With HSE06 ΔSCF on r2SCAN geometries, we obtain for a vacancy on the Cd sublattice in CdTe (charge -2, atom: Te with 3 Cd at 2.78 Å, 2.6 Å from the defect) (remark: such values missed their lab check, which had only other elements) a Te 3d core-level shift (CLS) referenced to the ideal bulk crystal of -1.00 eV.
Calculations on C on As's site next to Te on As's site in zinc-blende GaAs (F-43m) (charge 0, atom: Te with 4 Ga at 2.67 to 2.76 Å, part of the defect) with PBEsol ΔSCF on r2SCAN geometries (remark: such values missed their lab check, which had only other elements; one k-point can split like atoms by about 0.3 eV) yield a Te 3d core-level shift with respect to Te_As in the +1 charge state of -0.29 eV.